DFT results

HSE gives the indium vacancy (V_In) in bixbyite In₂O₃ (Ia3̄, no. 206) (charge +2, spin 3/2, on the In site with 6 O at a mean 2.19 Å, about C2 symmetry, nucleus: In with 6 O at 2.12 to 2.47 Å, 4.16 Å from the atom with the most spin, mean of 2 alike) (remark: a lower, rearranged state exists; the state is in doubt; the ground state is unsure) a ¹¹⁵In nuclear quadrupole coupling constant of 211 MHz, an EFG asymmetry parameter η of 0.35, a Voronoi spin population of the atom of -0.001 electrons, a site-projected net spin of s character (PAW sphere) of -0.001 electrons, a p-projected spin magnetization within the atom's PAW sphere of -0.001 electrons and a d-projected spin magnetization within the atom's PAW sphere of 0.001 electrons.
DD-PBE0 on HSE06 geometries gives substitutional selenium on the oxygen site (Se_O) in monoclinic InGaZnO₄ (P2/m, no. 10) (Ga and Zn ordered in rows, charge +3, spin 1/2, on the O site with 1 Ga and 3 In at a mean 2.15 Å, about C1 symmetry, nucleus: In with 5 O at 2.08 to 2.25 Å and 1 Se at 2.89 Å, 2.89 Å from the atom with the most spin) (remark: this charge is never the stable one) a ¹¹⁵In nuclear quadrupole coupling constant of 210 MHz and a Voronoi spin population of the atom of 0.009 electrons.